{"compound": "calcite-type VBO3", "system": "transition: Curie", "method": "HSE06 fit to orders", "mean-field Curie temperature from HSE06 energy mapping [K]": 38, "θCW (HSE06, fit to magnetic configurations) [K]": 38, "width of the magnon spectrum from mapping HSE06 energies of magnetic orders onto a spin model [meV]": 22, "HSE06 spin wave stiffness coefficient from exchange constants fitted to spin configurations [meV Å²]": 19}